Sr2In3Sn2 in C2/m by r2SCAN → Sn 5p orbital occupancy per atom 3.0, occupied Sn 5p band center relative to the Fermi level -2.44 eV